Calculated properties

Hf$_{0.75}$Zr$_{0.25}$O$_{2}$:Gd (12.5 cat%) in the monoclinic P21/c phase with compensating V_O on 3.12% of sites, stress-free, Hf$_{21}$Zr$_{7}$Gd$_{4}$O$_{62}$ SQS supercell, one configuration by HSE06 on r2SCAN+rVV10 geometries (remark: not checked against measurements) -> energy referenced to the polar Pca21 structure -37.8 meV per formula unit
tetragonal HfO$_{2}$:Se (P42/nmc), 3.12% anion-site substitution, Hf$_{32}$O$_{62}$Se$_{2}$ supercell, cell shape and volume relaxed to zero stress by r2SCAN+rVV10 (remark: this method missed its lab check; the tetragonal cell is distorted, and is tetragonal only on average) -> energy referenced to the polar Pca21 structure 45.3 meV per formula unit
antipolar orthorhombic (Pbca) ZrO2 with Ta on 6.25% of the cation sites and N on 3.12% of the anion sites, stress-free, one quasi-random Zr30Ta2O62N2 cell by PBEsol (remark: not checked against measurements) -> energy referenced to the polar Pca21 structure -9.6 meV per formula unit
antipolar orthorhombic (Pbca) Hf$_{0.5}$Zr$_{0.5}$O$_{2}$ co-doped with 6.25 cat.% Al and 6.25 cat.% P, stress-free, Hf$_{14}$Zr$_{14}$Al$_{2}$P$_{2}$O$_{64}$ SQS supercell, one configuration by r2SCAN (remark: not checked against measurements) -> energy referenced to the polar Pca21 structure 38.1 meV per formula unit
Pbcn-phase Hf$_{0.5}$Zr$_{0.5}$O$_{2}$ supercell with substitutional doping of 6.25 Sc per 100 cations and 3.12 H per 100 anions, stress-free, Hf$_{15}$Zr$_{15}$Sc$_{2}$O$_{62}$H$_{2}$ SQS supercell, one configuration by HSE06 on r2SCAN+rVV10 geometries (remark: not checked against measurements) -> energy referenced to the polar Pca21 structure 36.5 meV per formula unit
antipolar orthorhombic (Pbca) ZrO$_{2}$ co-doped with 3.12 cat.% Al and 3.12 cat.% V, stress-free, Zr$_{30}$AlVO$_{64}$ SQS supercell, one configuration by r2SCAN+rVV10 (remark: not checked against measurements) -> energy referenced to the polar Pca21 structure 0.8 meV per formula unit